Calculated properties

At the MS2 level, Cu5NiSn2 [I4/mmm] (remark: doubtful: it includes the strain energy of another functional's geometry) shows a mixing enthalpy with respect to Pm$\bar{3}$m Ni$_3$Sn and Pm$\bar{3}$m Cu$_3$Sn of -3.031 meV per atom.